Calculated properties

## orthorhombic In₅Ni₂Sr (space group Immm)
r²SCAN results
wavelength of the reflectance dip: 520 nm
reflectance at the dip minimum: 52 %

## tetragonal C₂LaMnNi (space group I4̄m2)
r²SCAN results
wavelength of the reflectance dip: 580 nm
reflectance at the dip minimum: 47 %

## tetragonal AgCa₆In (space group I4/mmm)
r²SCAN results
wavelength of the reflectance dip: 420 nm
reflectance at the dip minimum: 36 %

## tetragonal AgAuTi₄ (space group P4/mmm)
r²SCAN results
wavelength of the reflectance dip: 570 nm
reflectance at the dip minimum: 58 %